First-principles data

[r2SCAN+rVV10 + spin-orbit coupling] Sn_Ga point defect in suspended monolayer GaS (remark: such values missed their lab check): transition level above valence band (+1/0) = 1.74 eV, transition level below conduction band (+1/0) = 1.06 eV, transition level relative to the vacuum level (+1/0) = -4.75 eV, transition level above valence band (0/-1) = 2.38 eV, transition level below conduction band (0/-1) = 0.42 eV, transition level relative to the vacuum level (0/-1) = -4.11 eV
[r²SCAN] W at the Σ11 (113)[1-10] symmetric tilt grain boundary in bcc Mo, X_Mo substitutional at the GB, distance to GB plane 3.1 Å, one X atom per 0.99 nm² (remark: this method missed its lab check): segregation energy from a substitutional site in bulk Mo (negative if bound) = 0.01 eV
[r2SCAN+rVV10] hydrogenated amorphous silicon nitride (a-SiN:H, 20 at.% H, Si44N62H26 supercell), reaction Si-H + HBr → Si-Br + H2 of one molecule with one Si-H bond, at one 1.47 Å bond picked as typical, with the attacked Si bonded to 1 H and 3 N, and the leaving H to 1 Si, at the transition state (remark: the glass is a bond-switching model; the highest of 2 saddles): Bader charge of the attacked Si = 2.89 e, Bader charge of the leaving H = 0.10 e, Bader charge of the molecule's Br = -0.63 e, Bader charge of the transferred H = -0.14 e
[r2SCAN+rVV10] amorphous HfO2 with 6.7 OH per nm², reaction OH* + CF3C2H4SH → C3H4F3S* + H2O, 1.19 nm² cell (remark: one patch of a glass that a learned potential made): length of the new Hf-S bond in the product = 2.61 Å
[r2SCAN+rVV10] (100) HfF4, top Hf atom (originally bonded to 6 F) carrying 3 Br (the surface has 3 F fewer), 1.52 nm² surface cell (remark: a state may be metastable): Bader charge of the Hf atom = 2.64 e, total Bader charge of the ligands = -1.71 e, outward displacement of the Hf atom = 0.11 Å, length of the Hf atom's shortest bond to the surface = 2.08 Å, number of the Hf atom's remaining bonds to the surface = 4
[ωB97X-D3(BJ)] product complex for the gas-phase ligand-exchange reaction MoO2Cl2 + Si2H6 → MoH(O)2Cl + SiH3SiH2Cl, calculated as a singlet: entropy at 298 K and 1 bar relative to the separated reactants = -144.4 J/(mol K), total Hirshfeld charge on the first reactant's atoms = -0.05 e
[r2SCAN+rVV10] free-standing (001) slab of monoclinic (P21/c) Hf0.5Zr0.5O2 with 12 cation layers, plane-by-plane Hf/Zr ordering, uncovered surfaces (remark: not checked against measurements; the k-mesh can miss a band edge): ionisation energy (face with the higher vacuum level) = 7.31 eV, ionisation energy (face with the lower vacuum level) = 7.02 eV, electron affinity (face with the higher vacuum level) = 3.64 eV, electron affinity (face with the lower vacuum level) = 3.35 eV, calculated band gap (counting any surface states) = 3.68 eV
[HSE06-D3(BJ)//r2SCAN+rVV10 with a ωB97M-V cluster correction] amorphous SiO2 surface with 1.4 free OH/nm², etch step (*O)SiF3 + HF(g) + H2O(g) → *OH + H2O(g) + SiF4(g) (HF breaking the last Si-O back bond, with H2O as the proton's relay; once the site has reacted with 2 HF), initial d(Si-F) = 1.56, 1.57, 1.58 Å and d(Si-O) = 1.59 Å at the reacting Si, 1.59 Å bond broken, cell area 1.45 nm² (remark: r2SCAN+rVV10 missed its lab check on barriers; a higher saddle may lie on the way; one patch of a glass that a learned potential made; one site of one small amorphous model; the saddle covers only a later part of the step; the surface is metastable, as it has a lower form): transition-state energy (relative to the separated reactants) = -0.48 eV
[RPBE//rev-vdW-DF2] reaction iPr-dad* → 2 CH3CH(CH3)NCH* on Ni/Si-terminated NiSi(111), iPr-dad: 1,4-diisopropyl-1,4-diazabutadiene (remark: the barrier may be too low, as DFT didn't follow the whole path): energy of the transition state relative to the gas-phase reactant = -0.76 eV
[r2SCAN on r2SCAN+rVV10 geometries] Ru(0001)-(1×1)-H with H in all fcc hollows, adsorbed atomic F, adsorbed at a surface density of 0.99 × 10¹⁴ per cm² (remark: at best metastable, as a reacted form is lower): work function with the adsorbate = 5.51 eV
[LAK on r2SCAN geometries] amorphous InGaZnO4 quenched at 270 K/ps, In atom (bonded to 6 O; 3.73 Å from the defect) at an O vacancy holding one H (charge +1; as H on metal; the missing O was bonded to 2 In and 2 Ga; nearest metals Ga at 1.9 Å, In at 2.2 Å, Ga at 2.6 Å, In at 2.8 Å and In at 3.5 Å) (remark: such values missed their lab check, which had only other elements; a learned potential made the glass; the sign means little, as η is near 1): quadrupole coupling C_Q of ¹¹⁵In = -243 MHz
[r2SCAN+rVV10] amorphous Si3N4 slab bearing 4.3 NH2 and 4.3 NH per square nanometer of surface, etch step (*N)3Si(NH2) + HCl(g) → (*N)3SiCl + NH3(g) (HCl replacing NH2), reacting Si initially has N nearest neighbors at 1.72, 1.75, 1.77 and 1.77 Å and loses its bond to the one at 1.72 Å, 1.16 nm² cell (remark: its edge-sharing tetrahedra may be unusually reactive; one patch of a glass that a learned potential made; one site of one small amorphous model; the surface is metastable, as it has a lower form): highest occupied level of the slab (after the step, with any gaseous product gone, relative to vacuum) = -4.81 eV, lowest unoccupied level of the slab (after the step, with any gaseous product gone, relative to vacuum) = -0.95 eV, change in the cell's outward dipole (after the step, with any gaseous product gone, from the surface before the step) = -0.20 e Å
[HSE06 on r2SCAN geometries] amorphous phase of In-Ga-Zn-O with 5:1:6 cation stoichiometry, Zn atom (bonded to 4 O; 3.84 Å from the defect) at an O vacancy holding one H (charge -1; as H on metal; the missing O was bonded to 2 In and 2 Zn; nearest metals Zn at 2.0 Å, Zn at 2.1 Å, In at 2.1 Å, In at 2.3 Å and In at 3.7 Å) (remark: such values missed their lab check; a learned potential made the glass; metals trap two of the electrons, and in HSE06 such forms are almost never as stable as charge +1; includes a lasting rearrangement of the glass): quadrupole coupling C_Q of ⁶⁷Zn = -21.8 MHz
[LAK on r2SCAN geometries] amorphous phase of In-Ga-Zn-O with 2:1:2 cation stoichiometry, O atom (bonded to 3 In and 1 Zn at 2.05 to 2.32 Å), melt-quench model no. 1, without defects (remark: such values missed their lab check; a learned potential made the glass): quadrupole coupling C_Q of ¹⁷O = -2.69 MHz
[optB88-vdW//r2SCAN+rVV10] amorphous Al2O3 with 7.2 OH per nm², reaction SiMe2(NMe2)2 → SiMe2(NMe2)* + NMe2* (SiMe2(NMe2)2 = bis(dimethylamino)dimethylsilane), 1.11 nm² cell (remark: r2SCAN+rVV10 missed its lab check on barriers; one patch of a glass that a learned potential made; other bonds change too; the saddle covers only part of the step; the slab has a lower form): activation barrier (from the adsorbed state) = 1.80 eV, transition-state energy (relative to the separated reactants) = 0.23 eV
[PBEsol on HSE06 geometries] MgO (Fm-3m), N on O's site, charge +2, spin 1/2, about C2v symmetry, nucleus: Mg with 5 O at 2.01 to 2.11 Å and 1 N at 2.33 Å, 2.33 Å from the atom with the most spin, mean of 2 alike (remark: this charge is never the stable one; the isotropic part lacks core polarization): isotropic ²⁵Mg hyperfine coupling a = -0.89 MHz, axial ²⁵Mg hyperfine coupling b (A∥ = a + 2b) = -0.86 MHz